First-principles data

An O atom (neighbours Zn at 2.09 Å (which has 4 O), In at 2.12 Å (5 O), Zn at 2.12 Å (4 O), In at 2.14 Å (6 O); 2.45 Å from the defect) at an O vacancy holding one H (charge +1; as H on metal; the missing O was bonded to 1 In and 2 Zn; nearest metals Zn at 1.9 Å, In at 2.0 Å, Zn at 2.0 Å, In at 3.2 Å and Zn at 3.3 Å) in a-InZnO (In:Zn = 1:2) was studied in HSE06 on r2SCAN geometries (remark: such values missed their lab check; a learned potential made the glass), where its quadrupole coupling C_Q of ¹⁷O equals 2.13 MHz and its field-gradient asymmetry η equals 0.85.
Within rev-vdW-DF2, Si2H6 on Si-terminated C54-TiSi2(111) (remark: some starts fell apart, so it may be short-lived) is found to have a shortest bond from adsorbate Si to surface Ti of 2.79 Å, a shortest bond from adsorbate Si to surface Si of 2.91 Å, a shortest bond from adsorbate H to surface Si of 1.81 Å, a shortest bond from adsorbate H to surface Ti of 1.85 Å, a longest Si-H bond length within the adsorbate of 1.81 Å and a Si-Si bond length within the adsorbate of 2.36 Å.
Within r2SCAN-D4//ωB97X-D3(BJ), the gas-phase dissociative electron attachment e⁻ + Ga(allyl) → Ga⁻ + allyl (remark: not checked against measurements; an atom's spin-orbit lowering may be too small) is found to have a thermochemical threshold energy at 0 K of 1.76 eV.
Within DD-r2SCAN + one-dimensional multiphonon theory with HSE06 coupling, hydrogen at an interstitial site in wurtzite aluminum nitride [No. 186] (μ_tot(q = 0) = 1 μB, μ_tot(q = -1) = 0 μB) (remark: one charge is never the lowest (negative U); such values missed their lab check badly, and real capture can be far faster) is found to have a direct multiphonon capture cross-section at 300 K (electron capture at charge 0) of 6e-21 cm².